UAu$_2$Al$_2$ (space group Cmme, orthorhombic), La$_\text{U}$ center, sublattice concentration 1/6 | PBEsol (remark: not the ground state) | substitutional energy: -2.49 eV
Hf$_2$Ti$_2$Al$_3$ (space group Cmmm, orthorhombic), Zr$_\text{Hf}$ center, sublattice concentration 1/8 | MACE-MPA-0 (machine-learned potential) | substitutional energy: -0.06 eV
LaGa$_6$Al (space group P4/mmm, tetragonal), Ni$_\text{Al}$ center, sublattice concentration 1/4 | MACE-MPA-0 (machine-learned potential) | substitutional energy: -1.13 eV
CdIn$_2$O$_4$ (space group I4$_1$/amd, tetragonal), Tl$_\text{Cd}$ center, sublattice concentration 1/4 | vdW-DF-cx (remark: doubtful: it includes the strain energy of another functional's geometry) | substitutional energy: 1.18 eV
Yb$_5$Ag$_3$ (space group Fmmm, orthorhombic), Hf$_\text{Yb}$ center (9-fold site), sublattice concentration 1/20 | r2SCAN (remark: doubtful: it includes the strain energy of another functional's geometry) | substitutional energy: 1.83 eV
kesterite Cu2ZnGeS4 (space group I-4), W substituting for Zn, 1 in 4 | PBEsol | substitutional energy: 3.01 eV
α-UCdO$_4$, Ga$_\text{Cd}$ center, sublattice concentration 1/4 | HSE06 (remark: doubtful: it includes the strain energy of another functional's geometry) | substitutional energy: -0.07 eV
α-SnO (space group P4/nmm, tetragonal), Pb$_\text{Sn}$ center, sublattice concentration 1/16 | OFR2 (remark: doubtful: it includes the strain energy of another functional's geometry) | substitutional energy: 0.13 eV
BaLaSb (space group I4/mmm, tetragonal), Bi$_\text{Sb}$ center, sublattice concentration 1/10 | r2SCAN | substitutional energy: 0.39 eV
Zr$_3$Se$_2$Te$_4$ (space group P$\bar{3}$m1, trigonal), As$_\text{Se}$ center, sublattice concentration 1/8 | r2SCAN (remark: doubtful: it includes the strain energy of another functional's geometry) | substitutional energy: 1.88 eV
In$_7$P$_6$Sb (space group Cm, monoclinic), Mg$_\text{In}$ center (site 5 of 7), sublattice concentration 1/21 | r²SCAN+rVV10 (remark: doubtful: it includes the strain energy of another functional's geometry) | substitutional energy: -0.37 eV
PdAl$_2$ (space group Fm$\bar{3}$m, cubic), Pb$_\text{Al}$ center, sublattice concentration 1/32 | r2SCAN (remark: doubtful) | substitutional energy: 1.22 eV
Sc$_4$CSn$_2$ (space group I4/mmm, tetragonal), Si$_\text{C}$ center, sublattice concentration 1/5 | r²SCAN+SOC (remark: doubtful: it includes the strain energy of another functional's geometry) | substitutional energy: 2.62 eV
ZrIrRhIn (space group I$\bar{4}$m2, tetragonal), Cu$_\text{Ir}$ center, sublattice concentration 1/8 | vdW-DF3-opt1 (remark: doubtful: it includes the strain energy of another functional's geometry) | substitutional energy: 1.34 eV
L12 PdCu3 (space group Pm-3m), Li substituting for Cu, 1 in 24 | HSE06 (remark: doubtful: it includes the strain energy of another functional's geometry) | substitutional energy: -0.54 eV
BaZnGa (space group P6$_3$/mmc, hexagonal), Sr$_\text{Ba}$ center, sublattice concentration 1/8 | PBEsol | substitutional energy: -0.07 eV
Cu$_4$Sn$_3$Bi (space group Pmm2, orthorhombic), Pb$_\text{Bi}$ center, sublattice concentration 1/4 | MACE-MPA-0 (machine-learned potential) | substitutional energy: 0.13 eV
KGeH$_3$ (space group Pm, monoclinic), Sb$_\text{Ge}$ center, sublattice concentration 1/6 | PET-OMat-S (machine-learned potential) | substitutional energy: 1.49 eV
Mo$_2$C (space group P$\bar{3}$1m, trigonal), Mg$_\text{Mo}$ center, sublattice concentration 1/18 | r2SCAN | substitutional energy: 0.29 eV
orthorhombic Cu$_3$AsS$_4$, Sb$_\text{S}$ center (site 2 of 3), sublattice concentration 1/16 | r2SCAN | substitutional energy: 1.76 eV
Cs2PuCl6 (space group P-3m1), Se substituting for Cl, 1 in 18 | MACE-MPA-0 (machine-learned potential) | substitutional energy: 2.48 eV
wurtzite-derived Mg$_2$PN$_3$, Se$_\text{P}$ center, sublattice concentration 1/6 | r2SCAN | substitutional energy: 6.97 eV
Pd$_7$GaAs$_2$ (space group I4/mmm, tetragonal), Pb$_\text{Ga}$ center, sublattice concentration 1/5 | r²SCAN-L (remark: doubtful: it includes the strain energy of another functional's geometry) | substitutional energy: 0.80 eV
Ti2AlN (space group P63/mmc), Bi substituting for Ti, 1 in 16 | HSE06 | substitutional energy: 5.59 eV
Y$_2$CoNiB$_2$N$_2$ (space group P$\bar{4}$m2, tetragonal), Mn$_\text{Co}$ center, sublattice concentration 1/4 | PBEsol | substitutional energy: 0.55 eV
BaCo2S3 (space group Cmcm), As substituting for S (4-fold site), 1 in 12 | MACE-MPA-0 (machine-learned potential) | substitutional energy: 0.59 eV
ZrNi$_2$Ge$_3$ (space group I4/mmm, tetragonal), Bi$_\text{Ge}$ center (5-fold site), sublattice concentration 1/12 | LDA (remark: doubtful: it includes the strain energy of another functional's geometry) | substitutional energy: 1.98 eV
rock-salt CdS (space group Fm-3m), Se substituting for Cd, 1 in 27 | r²SCAN+rVV10 | substitutional energy: 2.78 eV
FeGa$_3$ (space group P4$_2$/mnm, tetragonal), Ru$_\text{Fe}$ center, sublattice concentration 1/8 | optPBE-vdW (remark: doubtful: it includes the strain energy of another functional's geometry) | substitutional energy: -0.41 eV
InGa$_2$B$_2$As$_5$ (space group R3m, rhombohedral), Al$_\text{B}$ center (site 2 of 2), sublattice concentration 1/8 | r2SCAN | substitutional energy: -2.12 eV
ScHfN$_2$ (space group P4/mmm, tetragonal), Pb$_\text{Hf}$ center, sublattice concentration 1/8 | PBEsol | substitutional energy: 7.46 eV
K$_2$RuBr$_6$ (space group Fm$\bar{3}$m, cubic), S$_\text{Br}$ center, sublattice concentration 1/24 | r2SCAN (remark: doubtful: the cells may be in different spin or electronic states, so their differences needn't come from the stated change) | substitutional energy: 1.11 eV